PtCuAl4 (I422), In substituting for Al, 1 in 16 | r²SCAN | density of electronic states g(E) within roughly 0.4 eV on either side of the Fermi level: 0.334 states/eV per atom
triclinic Nb2RuWO8 (P-1) | rSCAN (remark: doubtful: it includes the strain energy of another functional's geometry) | formation energy referenced to the P21/c phases of NbWO4 and NbRuO4: -61.54 meV/atom